First-principles data

crystal	space group	functional	V/N [Å3/atom]
Cs1 F6 K1 Na1 Sc1	No. 47	GGA-PBE	17.3